Calculated properties

Task: estimate the PET-OMat-S (machine-learned potential) result for ordered Zr$_{0.5}$Ti$_{0.5}$O$_{2}$ in P$\bar{4}$2$_{1}$m, #113 (+2% [001] uniaxial strain, lateral dimensions fixed).
Answer: E$_{strained}$ − E$_{unstrained}$ 6.210 meV/atom and uniaxial stress (tension positive) 8.197 GPa

Q: What does MEAM (force field) give for Cr$_{3}$Ni in Pm$\bar{3}$n, #223 ((001)-plane biaxial strain: +1%)?
A: The E$_{strained}$ − E$_{unstrained}$ is 3.648 meV/atom and the average in-plane normal stress (+ tensile, − compressive) is 4.707 GPa.

Q: What does PBEsol give for RuAl$_{2}$ in I4/mmm, #139 ((100)-plane biaxial strain: -0.75%)?
A: The E$_{strained}$ − E$_{unstrained}$ is 1.717 meV/atom and the average in-plane normal stress (+ tensile, − compressive) is -2.572 GPa.

Q: What does PBEsol give for LaCuAg$_{3}$Si$_{2}$ in Amm2, #38 ((001) plane strained biaxially by +3%, remaining dimensions unchanged) (remark: doubtful)?
A: The E$_{strained}$ − E$_{unstrained}$ is 20.75 meV/atom.